{"compound": "As1 Lu1 Ni1", "space_group": "F-43m", "method": "HSE06", "computed band gap [eV]": 0.70}
{"compound": "Ge1 Hf2 Ir2 Se1", "space_group": "P-4m2", "method": "r2SCAN+rVV10", "computed band gap [eV]": 0.00}
{"compound": "F4 Pd1 Sr1", "space_group": "I4/mcm", "method": "HSE06", "computed band gap [eV]": 3.61}
{"compound": "PbHg2I6", "space_group": "P1", "method": "r2SCAN+rVV10", "computed band gap [eV]": 1.75}